We ran r²SCAN on regular Al–O bond near the interface between amorphous InGaZn₄O₇ and amorphous Al₂O₃ on top of it (2.9 Å into the amorphous Al2O3 from interface 1, total charge 0, reaction: Al-O + H2 → Al-H + H-O) (remark: one path at one site in one model; not checked against measurements) and found that its reverse barrier is 0.13 eV.

We ran DD-r²SCAN on the carbon–vacancy complex (C_Ge–v_Ge) in diamond-cubic germanium (net spin 0 μB at charge 0 and 1 μB at charge -1) (remark: the spin is unsure; may be a broken-symmetry spin state; from an extrapolated curve; such barriers missed their lab check, and real ones can be far lower) and found that its Marcus barrier height for electron trapping at the defect with charge 0 is 0.78 eV, its classical hole trapping barrier from configuration-coordinate potential energy curves, defect charge -1 before capture is 0.02 eV and its Marcus-theory energy barrier to hole capture, initial charge -1 is 0.03 eV.

When the recoil ejection of SiF3 from the surface of clean Si(100)-p(2×2) buckled-dimer surface after addition of 13.5 F atoms per nm² (kick along the outward normal to the group SiF3 as a whole, which has 1 Si-Si bond to the surface and whose Si lies 1.24 Å below the highest atom, 1.18 nm² cell at 0 K, one trajectory after a recoil of 4.865 eV) is calculated with r²SCAN molecular dynamics, the kinetic energy of the SiF₃ centre-of-mass motion normal to the surface after 264.44 fs is 0.24 eV.

When the reaction Ru(tmm)(CO)3 → Ru(tmm)(CO)2* + CO* (Ru(tmm)(CO)3 = tricarbonyl(trimethylenemethane)ruthenium) at a full inhibitor layer of 1-octanethiol (bound by OctSH → C8H17S* + ½ H2; 6.1 per nm²), less one molecule per cell, on clean copper (111) surface (1.48 nm² cell) is calculated with optB88-vdW//r²SCAN+rVV10 (remark: not checked against measurements; a higher saddle may lie on the way; an unconfirmed saddle; the inhibitors move aside, over an unknown barrier), the saddle-point energy relative to the isolated reactants is 2.80 eV, the E_a from the adsorbed state is 3.59 eV and the transition-state destabilization by the inhibitor (positive if raised), inhibited minus uninhibited surface at their respective best sites is 2.84 eV.

We ran r²SCAN+rVV10 with PBEsol's Born charges and ε∞ on Er-substituted rutile TiO₂ with interstitial hydrogen (8-f.u. supercell, 1 Er_Ti, 1 H_i) (lowest arrangement found, stress-free, space group P1, the ideal rutile cell's axes a ≤ b, single domain at 0 K and fixed strain) (remark: this method missed its lab check; the cell is polar, so this may be a frozen ferroelectric's response; undoped rutile TiO2 comes out much too soft) and found that its large-signal ε_r (E ∥ c, ±1 MV/cm) is 74.8, its induced polarization at 1 MV/cm in the stiffer direction along the c axis is 6.39 μC cm⁻², its capacitive energy density on charging to 1 MV/cm along +c or −c, whichever is dielectrically stiffer is 3.15 J/cm³, its induced polarization P_ind at E = 1 MV/cm (along c, softer polarity) is 6.67 μC cm⁻² and its dielectric energy storage density at 1 MV/cm along the more polarizable of the +c and −c directions is 3.36 J/cm³.

When hexamethyldisilazane adsorbed on amorphous HfO2 with 6.7 OH per nm² (1.19 nm² cell, gas at 10 Pa) is calculated with transition-state theory on ωB97M-V//r²SCAN+rVV10 (remark: not checked against measurements; one patch of a glass that a learned potential made), the log10 θ_eq of the intact molecule at 250 °C, neglecting reactions is -4.7.

When the breaking of the Si-N bond by F⁻(aq) in silicon nitride modeled as the cluster Si(NHSiH₃)₂(NH₂)-NH₂ (3 further explicit waters, etchant at 1 mol/L, associative path) is calculated with ωB97M-V/C-PCM//B3LYP-D4 (remark: this method missed its lab check; the change with temperature is unreliable; ωB97M-V's Si-N barriers are far below those from measured etch rates), the log10 of the per-bond transition state theory rate in s⁻¹ at 80 °C in 1 M etchant is 2.6.

When the reaction Ru(CH3NC(CH3)NCH2)(Me-amd)(CO)2* → Ru(Me-amd)(CO)2* + CH3NC(CH3)NCH2* on Ru(0001) (Me-amd: N,N'-dimethylacetamidinate) is calculated with RPBE//rev-vdW-DF2 (remark: the barrier may be far too high, as the path may not begin at the reactant's lowest pose; no saddle, as the path falls straight to the products), the barrier along the proposed path, relative to the adsorbed reactant is 0.45 eV.

We ran r²SCAN+rVV10 on the reaction O-H* + SiH2I2 → O-SiHI2* + H2 (first ligand exchange) on OH-functionalized amorphous SiO₂ (4.1 groups/nm²) (1.45 nm² cell) (remark: one patch of a glass that a learned potential made) and found that its lower limit for the imaginary reaction-coordinate frequency of the activated complex is 747 cm⁻¹.

When HfCl₂(OH)₄²⁻ (aq) (octahedral, singlet) is calculated with ωB97M-V/SMD//B3LYP-D4 with no outer waters, the E(HOMO) is -9.461 eV, the LUMO energy level (E_LUMO, potentially a diffuse state) is 0.772 eV, the continuum solvation energy is -800.7 kJ mol⁻¹ and the μ (center-of-mass origin) is 2.18 D.

When Sr-substituted m-phase ZrO₂ (P21/c) with a Sr cation fraction of 6.25% and a compensating O-vacancy fraction of 3.12% (clamped to the polar phase's (111) plane at +2% biaxial strain, in its own lowest orientation, one quasi-random Zr30Sr2O62 cell) is calculated with LDA (remark: not checked against measurements), the mean static relative permittivity at constant strain is 20.6, the static ε_zz at fixed strain, z along the film normal, the long axis at about 55° and the twofold axis at about 55° to z, and z within the obtuse angle is 20.8, the mean optical dielectric constant is 5.31, the lowest principal static dielectric constant at constant strain is 17.9, the middle principal static relative permittivity at fixed strain is 21.4 and the largest principal static dielectric constant at fixed strain is 22.5.

We ran PBE0-D3(BJ) on r²SCAN+rVV10 geometries on one N2 molecule in amorphous phase of AlN (at one cell's lowest site, centred 2.27 Å from the nearest atom of the undisturbed glass, closest contact N to Al 2.11 Å) (remark: not checked against measurements; a learned potential made the glass; for the intact gas, which may also react with the glass; the gas is partly an ion, which semilocal DFT favours) and found that its solution energy E_sol (gas-phase reference, negative = bound) is 3.10 eV.